Computed values

rev-vdW-DF2 predicts that RuH(PF2)2(PF3)* → RuH(PF2)(PF3)* + PF2* on Ru(0001) (remark: this method missed its lab check; an earlier saddle may be higher) has an energy barrier for the surface reaction from the adsorbed initial state of 0.53 eV.
r2SCAN+rVV10//rev-vdW-DF2 predicts that the decomposition of the AlF adsorbate to Al and F adatoms on molybdenum (111) (remark: the same calculation in rev-vdW-DF2 missed its lab check) has an energy barrier for the surface reaction from the adsorbed initial state of 0.46 eV and a transition-state energy referenced to the vapor-phase reactant of -3.27 eV.